Simulation summary

formula  symmetry  functional  formation energy [eV/atom]
VSi$_4$C$_4$Sn  Imm2, orthorhombic  GGA-PBE  0.28
Hg$_2$SeTe  P4/mmm, tetragonal  GGA-PBEsol  -0.06
rock-salt tin arsenide  -  DFT-LDA  -0.06
CrAg$_5$Si$_2$O$_8$  C2, monoclinic  PBE+U  -1.58